{"compound": "amorphous indium gallium zinc oxide with an atomic ratio of In:Ga:Zn = 5:1:3", "system": "O atom (bonded to 3 In and 1 Zn; 2.69 Å from the defect) at an O vacancy holding one H (charge +1; as H on metal; the missing O was bonded to 3 In and 1 Zn; nearest metals In at 1.9 Å, In at 2.5 Å, In at 2.5 Å, Zn at 2.6 Å and In at 3.3 Å)", "method": "LAK on r²SCAN geometries", "remark": "such values missed their lab check; a learned potential made the glass; includes a lasting rearrangement of the glass", "C_Q(¹⁷O) [MHz]": 2.72}
{"compound": "a-InGaZnO4", "system": "O atom (bonded to 4 In; 2.74 Å from the defect) at an O vacancy holding one H (charge -1; as H on metal; the missing O was bonded to 1 In, 1 Ga and 1 Zn; nearest metals In at 1.8 Å, Zn at 1.9 Å, Ga at 2.1 Å, In at 2.7 Å and In at 3.5 Å)", "method": "DFT-r2SCAN", "remark": "such values missed their lab check; a learned potential made the glass; it may ionize in a larger cell; metals trap two of the electrons, and in HSE06 such forms are almost never as stable as charge +1", "C_Q(¹⁷O) [MHz]": 2.92, "asymmetry η_Q of the quadrupole coupling tensor": 0.48}
{"compound": "amorphous indium gallium zinc oxide with an atomic ratio of In:Ga:Zn = 1:3:6", "system": "O atom (bonded to 1 Ga and 2 Zn at 1.83 to 1.94 Å), undefected host, quenched structure no. 1", "method": "HSE06 on r²SCAN geometries", "remark": "such values missed their lab check; a learned potential made the glass; the sign means little, as η is near 1", "C_Q(¹⁷O) [MHz]": -4.68}
{"compound": "amorphous indium gallium zinc oxide with an atomic ratio of In:Ga:Zn = 3:1:2", "system": "O atom (bonded to 1 In and 2 Ga; to 1 In and 3 Ga without the defect; 2.12 Å from the defect) at an O vacancy (charge 0; the missing O was bonded to 2 In and 1 Ga; nearest metals In at 1.7 Å, In at 2.3 Å, Ga at 2.4 Å, Ga at 3.1 Å and Zn at 3.5 Å)", "method": "LAK on r²SCAN geometries", "remark": "such values missed their lab check; a learned potential made the glass; it may ionize in a larger cell", "C_Q(¹⁷O) [MHz]": 3.36}
{"compound": "amorphous indium gallium zinc oxide with an atomic ratio of In:Ga:Zn = 3:1:1", "system": "O atom (bonded to 4 In at 2.06 to 2.51 Å), undefected host, quenched structure no. 3", "method": "DFT-r2SCAN", "remark": "such values missed their lab check; a learned potential made the glass", "C_Q(¹⁷O) [MHz]": 2.70, "asymmetry η_Q of the quadrupole coupling tensor": 0.32}
{"compound": "amorphous indium gallium zinc oxide with an atomic ratio of In:Ga:Zn = 1:1:2", "system": "O atom (bonded to 1 In and 2 Zn; 2.78 Å from the defect) at interstitial H (charge -1; as H on metal; nearest metals In at 1.8 Å, In at 1.9 Å, Zn at 2.2 Å, Zn at 2.9 Å and Zn at 3.2 Å)", "method": "DFT-r2SCAN", "remark": "such values missed their lab check; a learned potential made the glass; usually not the lowest form at this charge; includes a lasting rearrangement of the glass; the sign means little, as η is near 1", "C_Q(¹⁷O) [MHz]": 3.22, "asymmetry η_Q of the quadrupole coupling tensor": 1}
{"compound": "amorphous In-Ga-Zn oxide (In:Ga:Zn = 2:1:1)", "system": "O atom (bonded to 3 In and 1 Ga at 2.10 to 2.25 Å), defect-free, quenched sample 2", "method": "DFT-r2SCAN", "remark": "such values missed their lab check; a learned potential made the glass", "C_Q(¹⁷O) [MHz]": 1.89, "asymmetry η_Q of the quadrupole coupling tensor": 0.76}
{"compound": "amorphous In-Ga-O with In:Ga = 1:1", "system": "O atom (bonded to 3 In; to 4 In without the defect; 3.96 Å from the defect) at an O vacancy (charge +2; the missing O was bonded to 2 In and 1 Ga; nearest metals In at 2.1 Å, Ga at 2.5 Å, In at 2.6 Å, In at 3.2 Å and In at 3.3 Å)", "method": "LAK on r²SCAN geometries", "remark": "such values missed their lab check; a learned potential made the glass; includes a lasting rearrangement of the glass; the sign means little, as η is near 1", "C_Q(¹⁷O) [MHz]": 2.82}
{"compound": "amorphous In-Zn oxide (In:Zn = 1:1)", "system": "O atom (bonded to 2 In and 2 Zn; 3.24 Å from the defect) at an O vacancy (charge 0; the missing O was bonded to 3 In and 1 Zn; nearest metals In at 2.0 Å, In at 2.4 Å, Zn at 2.6 Å, In at 2.8 Å and Zn at 3.4 Å)", "method": "HSE06 on r²SCAN geometries", "remark": "such values missed their lab check; a learned potential made the glass", "C_Q(¹⁷O) [MHz]": 2.29}
{"compound": "amorphous In-Ga-Zn oxide (In:Ga:Zn = 2:2:1)", "system": "O atom (bonded to 2 In and 2 Ga; 3.33 Å from the defect) at interstitial H (charge +1; as a hydroxyl; nearest metals Ga at 2.4 Å, Ga at 2.4 Å, In at 2.9 Å, In at 3.1 Å and Ga at 3.1 Å)", "method": "HSE06 on r²SCAN geometries", "remark": "such values missed their lab check; a learned potential made the glass", "C_Q(¹⁷O) [MHz]": 4.41}
{"compound": "amorphous Ga-Zn-O with Ga:Zn = 5:1", "system": "O atom (neighbours Ga at 1.81 Å (which has 4 O), Ga at 1.86 Å (5 O), Ga at 2.29 Å (4 O); 2.44 Å from the defect) at interstitial H (charge -1; as H on metal; nearest metals Zn at 1.7 Å, Ga at 1.7 Å, Zn at 3.1 Å, Ga at 3.2 Å and Zn at 3.2 Å)", "method": "LAK on r²SCAN geometries", "remark": "such values missed their lab check; a learned potential made the glass; usually not the lowest form at this charge; includes a lasting rearrangement of the glass", "C_Q(¹⁷O) [MHz]": 4.88, "asymmetry η_Q of the quadrupole coupling tensor": 0.75}
{"compound": "amorphous In-Zn-O with In:Zn = 1:3", "system": "O atom (bonded to 1 In and 2 Zn; to 1 In and 3 Zn without the defect; 3.03 Å from the defect) at an O vacancy holding one H (charge +1; as H on metal; the missing O was bonded to 1 In and 3 Zn; nearest metals Zn at 1.9 Å, Zn at 1.9 Å, Zn at 2.5 Å, In at 2.7 Å and In at 3.3 Å)", "method": "HSE06 on r²SCAN geometries", "remark": "such values missed their lab check; a learned potential made the glass; the structure isn't a minimum in HSE06", "C_Q(¹⁷O) [MHz]": -5.29}
{"compound": "amorphous In-Ga-Zn oxide (In:Ga:Zn = 1:1:4)", "system": "O atom (bonded to 1 Ga and 3 Zn at 1.85 to 2.07 Å), defect-free, quenched sample 1", "method": "r²SCAN with semicore states", "remark": "such values missed their lab check; a learned potential made the glass", "C_Q(¹⁷O) [MHz]": -2.43}